crystal & symmetry & case & functional & remark & result \\
\hline
rhombohedral titanium vanadium chromium nitride Ti$_{3}$VCrN$_{5}$ & R3m & (0001) biaxial strain, ε = +1% & DFT-r2SCAN & doubtful & E(ε) − E(0) 3.260 meV atom⁻¹; half-trace of the in-plane stress tensor (compression negative) 5.473 GPa \\
monoclinic Cu1 La2 O1 P2 & C2/m & (001) biaxial strain, ε = -0.5% & DFT-r2SCAN & - & E(ε) − E(0) 0.752 meV atom⁻¹; half-trace of the in-plane stress tensor (compression negative) -1.077 GPa \\
Ga2Al3AsSb4 & Cm & +2% uniaxial strain along [010] & PET-OMat-S (machine-learned potential) & - & E(ε) − E(0) 2.606 meV atom⁻¹; σ (uniaxial, tension positive) 1.449 GPa \\
monoclinic intermetallic Co$_{2}$Pd$_{2}$Ni$_{3}$ & Cm & [010]–[100] shear strain: +4.5% & EAM (force field) & - & E(ε) − E(0) 6.641 meV atom⁻¹; shear stress 3.859 GPa \\
orthorhombic LiO$_{3}$ (lithium ozonide) & Imm2 & [010]–[100] shear strain: +3.6% & PET-MAD-S 1.6 (machine-learned potential) & - & E(ε) − E(0) 0.933 meV atom⁻¹; shear stress 0.892 GPa \\
In2Si2O7 & C2/m & -0.8% uniaxial strain along [001] & PET-OMAD-S (machine-learned potential) & - & E(ε) − E(0) 0.323 meV atom⁻¹; σ (uniaxial, tension positive) -1.067 GPa \\
trigonal In1 S3 Si1 & P$\bar{3}$1m & +3% strain along the [1$\bar{1}$00] axis, no transverse cell relaxation & rev-vdW-DF2 & - & E(ε) − E(0) 6.443 meV atom⁻¹; σ (uniaxial, tension positive) 3.088 GPa \\
monoclinic intermetallic Ti$_{12}$FeCo$_{3}$ & C2/m & (001) biaxial strain, ε = -3% & EAM (force field) & - & E(ε) − E(0) 23.70 meV atom⁻¹; half-trace of the in-plane stress tensor (compression negative) -8.248 GPa \\
orthorhombic ordered Hf$_{0.5}$Zr$_{0.5}$Se$_{5}$ & Amm2 & (001) biaxial strain, ε$_{∥}$ = -3.6%, ε$_{⊥}$ = 0 & r2SCAN+rVV10 & - & E(ε) − E(0) 30.00 meV atom⁻¹; half-trace of the in-plane stress tensor (compression negative) -5.509 GPa \\
rhombohedral barium yttrium oxide Ba$_{3}$Y$_{4}$O$_{9}$ & R3 & (0001) biaxial strain, ε = +2.4% & PET-MAD-S 1.6 (machine-learned potential) & doubtful & E(ε) − E(0) 13.90 meV atom⁻¹; half-trace of the in-plane stress tensor (compression negative) 5.238 GPa \\
hexagonal ZnTe (zinc telluride) & P6$_{4}$22 & (10$\bar{1}$0) biaxial strain, ε = -2% & MACE-MPA-0 (machine-learned potential) & - & E(ε) − E(0) 6.540 meV atom⁻¹; half-trace of the in-plane stress tensor (compression negative) -2.014 GPa \\
trigonal gallium aluminum phosphide GaAl$_{5}$P$_{6}$ & P31m & +1% strain applied along the [11$\bar{2}$0] axis & DFT-PBEsol & - & E(ε) − E(0) 0.773 meV atom⁻¹; σ (uniaxial, tension positive) 1.251 GPa \\
trigonal C6 Si3 Ta2 Ti1 & P3m1 & (11$\bar{2}$0) biaxial strain, ε = +3% & DFT-r2SCAN & - & E(ε) − E(0) 28.16 meV atom⁻¹; half-trace of the in-plane stress tensor (compression negative) 12.21 GPa \\
hexagonal barium palladium nickel antimonide Ba$_{2}$PdNiSb$_{2}$ & P$\bar{6}$m2 & (0001) biaxial strain, ε = +2.4% & MACE-MPA-0 (machine-learned potential) & - & E(ε) − E(0) 12.68 meV atom⁻¹; half-trace of the in-plane stress tensor (compression negative) 2.749 GPa \\
Nb7Mo & P4/mmm & +1.5% biaxial strain in the (110) plane, other dimensions held & DFT-PBEsol & doubtful & E(ε) − E(0) 9.814 meV atom⁻¹ \\
triclinic Ba1 La1 Nb1 O6 Zn1 & P1 & -1% strain applied along the [001] axis & MACE-MPA-0 (machine-learned potential) & - & E(ε) − E(0) 0.592 meV atom⁻¹; σ (uniaxial, tension positive) -1.419 GPa \\